Simulation summary

harmonic transition-state theory on RPBE//rev-vdW-DF2 run on *PH3 → *PH2 + *H on RuAl(100) (Al-terminated) (remark: further bonds break past the saddle) finished: log10 of the forward rate constant in s⁻¹ (200 °C) = 8.1, log10 of the forward rate constant in s⁻¹ (300 °C) = 9.0, log10 of the forward rate constant in s⁻¹ (400 °C) = 9.7, log10 of the backward rate constant in s⁻¹ (300 °C, per site at unit coverages) = 1.8, log10 of the reaction probability per collision from the gas (300 °C) = -6.5
harmonic transition-state theory on rev-vdW-DF2 run on surface reaction BH3_ads → BH2_ads + H_ads on Rh(111) with 23.8 × 10¹⁴ cm⁻² of preadsorbed B, simulation cell of 1.01 nm² in the surface plane (remark: this method missed its lab check on clean surfaces' barriers; the surface itself rearranges; the layer rearranges into a lower form than its reference; an adsorbed state may be short-lived; the layer has a lower arrangement that the search missed; counts from the reactant's rearranged layer; the top may be too high, as its layer is in a higher form than the reactant's) finished: log10 of the forward rate constant in s⁻¹ (200 °C) = 10.6, log10 of the forward rate constant in s⁻¹ (300 °C) = 11.0, log10 of the forward rate constant in s⁻¹ (400 °C) = 11.3, log10 of the backward rate constant in s⁻¹ (300 °C, per site at unit coverages) = 11.5